Calculated properties

- Mg3Pt4Zn in I4/mmm, No. 139, neutral Pt on the Mg site (Pt_Mg) (next to 4 Mg and 8 Pt), 32-atom cell: r2SCAN meta-GGA average displacement of first-nearest-neighbor atoms away from the defect site -0.010 Å, largest displacement magnitude among host-lattice atoms 0.100 Å